Calculated properties

| compound | symmetry | case | method | result |
|---|---|---|---|---|
| SbGaSe2Te | R3m | - | PBE+D3(BJ) | a-axis length 3.932 Å; unit-cell edge length c 28.17 Å; mass density 6.302 g/cm^3; avg. NN distance r<sub>NN</sub> 2.762 Å; mean interlayer spacing ⟨d⟩ 9.389 Å |
| CuAu-ordered GaInP<sub>2</sub> | P-4m2 | neutral antisite phosphorus on the gallium sublattice, 32-atom supercell, elemental reference states | SevenNet-0 (machine-learned potential) | ΔE<sub>f</sub> 1.26 eV |